DFT results

Q: What does DFT (LDA) give for NaLiZnS₂ (space group P3m1) (remark: doubtful: it includes the strain energy of another functional's geometry)?
A: The formation energy is -1.16 eV/atom.